Calculated properties

* baddeleyite-type hafnium dioxide, Cu substitutional on Hf, net spin 1 μB at charge 0 and 2 μB at charge -1, in a metastable form at charge -1: r²SCAN (remark: the same atoms are lower as another defect) total mass-weighted distortion ΔQ (0/-1) 8.85 amu^½ Å, largest atomic displacement between the 0 and -1 charge states 0.93 Å
* beta-trisilicon tetranitride (space group P6₃/m, no. 176), B-H pair (B_Si–Hᵢ), net spin 0 μB at charge 0 and 1 μB at charge -1, in a metastable form at charge 0: HISS (remark: one charge is never the lowest (negative U)) total mass-weighted distortion ΔQ (0/-1) 1.92 amu^½ Å, largest atomic displacement between the 0 and -1 charge states 1.18 Å
* monoclinic InGaZnO₄ (indium gallium zinc oxide) (space group P2/m, no. 10), Zn vacancy, with its cations ordered, net spin 0 μB at charge 0 and 1 μB at charge -1, in a metastable form at charge 0: HISS (remark: one charge is never the lowest (negative U); may be a broken-symmetry spin state) total mass-weighted distortion ΔQ (0/-1) 3.40 amu^½ Å, largest atomic displacement between the 0 and -1 charge states 0.23 Å
* α-quartz silicon(IV) oxide, As substitutional on O, net spin 0 μB at charge +3 and 1 μB at charge +2: HISS (remark: it has rearranged away from the named sites; an unsure charge correction; a lower state was found) total mass-weighted distortion ΔQ (+3/+2) 6.40 amu^½ Å, largest atomic displacement between the +3 and +2 charge states 0.61 Å
* wurtzite GaN (space group P63mc), Mo on Ga's site, net spin 1 μB at charge +2 and 2 μB at charge +1: HSE06 total mass-weighted distortion ΔQ (+2/+1) 1.14 amu^½ Å, largest atomic displacement between the +2 and +1 charge states 0.08 Å
* HfZrO4 (space group Pc), Co on Hf's site, net spin 2 μB at charge +1 and 3 μB at charge 0, in a metastable form at charge 0: HISS (remark: the same atoms are lower as another defect; a lower electronic state was found) total mass-weighted distortion ΔQ (+1/0) 2.85 amu^½ Å, largest atomic displacement between the +1 and 0 charge states 0.32 Å
* interstitial H near the a-Al₂O₃/a-InGa₃Zn₂O₈ interface, 2.6 Å into the amorphous Al2O3 from interface 1, bonded to 1 O at charge +1, bonded to 1 Al at charge -1: HSE06 (remark: one site in one model; one charge is only metastable; this method missed its lab check; includes rebonding) mass-weighted distortion ΔQ (+1/-1) 12.8 amu^½ Å
* cubic C (carbon) (space group Fd3̄m, no. 227), substitutional Be atom, net spin 2 μB at charge 0 and 1 μB at charge -1: DD-r2SCAN (remark: the spin is unsure) total mass-weighted distortion ΔQ (0/-1) 0.44 amu^½ Å, largest atomic displacement between the 0 and -1 charge states 0.09 Å
* 4H-carborundum, C-H pair (C_Si–Hᵢ), on the hexagonal site of Si, net spin 0 μB at charge +1 and 1 μB at charge 0, in a metastable form at charge +1: DD-r2SCAN total mass-weighted distortion ΔQ (+1/0) 0.59 amu^½ Å, largest atomic displacement between the +1 and 0 charge states 0.06 Å
* interstitial O near the a-SiO₂/a-InGaZnO₄ interface, 1.6 Å into the amorphous SiO2 from interface 2, bonded to 2 O at charge +2, bonded to 2 Si at charge -2: HSE06 (remark: one site in one model; one charge is only metastable; its depth differs with its charge; this method missed its lab check; includes rebonding) mass-weighted distortion ΔQ (+2/+1) 6.8 amu^½ Å
* diamond cubic Si (space group Fd-3m), B on Si's site next to In on Si's site, net spin 1 μB at charge -1 and 0 μB at charge -2: r²SCAN (remark: the pair isn't bound at some charges) total mass-weighted distortion ΔQ (-1/-2) 1.20 amu^½ Å, largest atomic displacement between the -1 and -2 charge states 0.07 Å
* missing O atom near the interface of amorphous Al₂O₃ with amorphous InGaZn₄O₇, 1.3 Å into the amorphous Al2O3 from interface 2, at a site bonded to 2 Al + 1 In: HSE06 (remark: one site in one model; one charge is only metastable; includes a wider rearrangement of the stack; a lower structure may be missing; this method missed its lab check; includes rebonding) mass-weighted distortion ΔQ (+2/0) 17.9 amu^½ Å
* wurtzite AlN (space group P63mc), interstitial H, net spin 0 μB at charge +1 and 1 μB at charge 0, in a metastable form at charge +1: r²SCAN (remark: one charge is never the lowest (negative U)) total mass-weighted distortion ΔQ (+1/0) 1.96 amu^½ Å, largest atomic displacement between the +1 and 0 charge states 1.04 Å
* O-vacancy defect near the interface between Al₂O₃ and Si(001), 3.8 Å into the amorphous Al2O3 from interface 2, the lower (001) face of Si against Al2O3, at a site bonded to 3 Al: HSE06 (remark: one site in one model; includes a wider rearrangement of the stack; not converged with the cell's size; an unsure charge correction; a lower structure may be missing; this method missed its lab check; includes rebonding) mass-weighted distortion ΔQ (+2/0) 13.2 amu^½ Å
* H_i near the SiO₂/Al₀.₂₅Ga₀.₇₅N interfaces (polar faces of Al₀.₂₅Ga₀.₇₅N), 4.8 Å into the Al0.25Ga0.75N from interface 2, the N face, (000-1), of Al0.25Ga0.75N against SiO2, bonded to 1 N at charge +1, bonded to 2 Al + 1 Ga at charge -1: HSE06 (remark: one site in one model; this method missed its lab check; includes rebonding) mass-weighted distortion ΔQ (+1/-1) 9.0 amu^½ Å
* rutile tin(IV) oxide, W substitutional on Sn, net spin 0 μB at charge +2 and 1 μB at charge +1: DD-r2SCAN total mass-weighted distortion ΔQ (+2/+1) 1.93 amu^½ Å, largest atomic displacement between the +2 and +1 charge states 0.10 Å
* O-vacancy defect near the interface between HfO₂ and Si(001), 3.8 Å into the amorphous HfO2 from interface 1, the upper (001) face of Si against HfO2, at a site bonded to 4 Hf: HSE06 (remark: one site in one model; one charge is only metastable; not converged with the cell's size; a lower structure may be missing; this method missed its lab check; includes rebonding) mass-weighted distortion ΔQ (+2/0) 9.7 amu^½ Å
* monoclinic ZrO2 (space group P21/c), vacancy of O, on the O site with 4 Zr neighbours at a mean 2.21 Å, net spin 0 μB at charge 0 and 1 μB at charge -1: HSE06 total mass-weighted distortion ΔQ (0/-1) 1.58 amu^½ Å, largest atomic displacement between the 0 and -1 charge states 0.10 Å
* interstitial O near the a-HfO₂/a-In₃GaZn₂O₈ interface, 1.0 Å into the amorphous HfO2 from interface 1, bonded to 1 In + 2 O at charge +2, bonded to 1 Hf + 1 In + 1 Zn at charge -2: HSE06 (remark: one site in one model; a metastable level; the glass itself may hold the carrier; this method missed its lab check; includes rebonding) mass-weighted distortion ΔQ (0/-1) 11.0 amu^½ Å
* near-interfacial nitrogen vacancy in the Al₂O₃/GaN(0001) system, 1.5 Å into the GaN from interface 1, the Ga face, (0001), of GaN against Al2O3, at a site bonded to 4 Ga: HSE06 (remark: one site in one model; the defect moves or rebonds away from this site; includes a wider rearrangement of the stack; not converged with the cell's size; this method missed its lab check; includes rebonding) mass-weighted distortion ΔQ (+3/+1) 13.3 amu^½ Å
* bixbyite indium sesquioxide (space group Ia3̄, no. 206), Cu substitutional on In, on the In site with 6 O neighbours at a mean 2.18 Å, net spin 3 μB at charge +1 and 2 μB at charge 0: HSE06 (remark: the spin is unsure) total mass-weighted distortion ΔQ (+1/0) 2.85 amu^½ Å, largest atomic displacement between the +1 and 0 charge states 0.22 Å
* diamond-cubic Ge (space group Fd-3m), Ag on Ge's site, net spin 0 μB at charge +1 and 1 μB at charge 0: DD-r2SCAN (remark: the spin is unsure; depends on the cell's size) total mass-weighted distortion ΔQ (+1/0) 2.53 amu^½ Å, largest atomic displacement between the +1 and 0 charge states 0.09 Å
* hexagonal lanthanum(III) oxide, O vacancy, on the O site with 6 La neighbours at a mean 2.73 Å, net spin 1 μB at charge +1 and 0 μB at charge 0: r²SCAN total mass-weighted distortion ΔQ (+1/0) 1.92 amu^½ Å, largest atomic displacement between the +1 and 0 charge states 0.07 Å
* interstitial H near the a-HfO₂/a-InGaZnO₄ interface, 1.9 Å into the amorphous InGaZnO4 from interface 1, bonded to 1 O at charge +1, bonded to 1 O at charge -1: HSE06 (remark: one site in one model; one charge is only metastable; the glass itself may hold the carrier; the H stays a proton, with its electrons on the stack's own atoms; its depth differs with its charge; this method missed its lab check; includes rebonding) mass-weighted distortion ΔQ (+1/-1) 18.7 amu^½ Å